Calculated properties

Task: estimate the r²SCAN+rVV10 result for HfO2:Mg,W (3.12 and 3.12 cat%, respectively) in the monoclinic P21/c phase (stress-free, one quasi-random Hf30MgWO64 cell).
Answer: monoclinic angle β 99.2 ° and cell volume normalised by the number of cation sites 34.08 Å^3

Q: What does r²SCAN+rVV10 give for HfO2:Y,V (9.38 and 9.38 cat%, respectively) in the monoclinic P21/c phase (stress-free, one quasi-random Hf26Y3V3O64 cell)?
A: The monoclinic angle β is 98.4 ° and the cell volume normalised by the number of cation sites is 34.55 Å^3.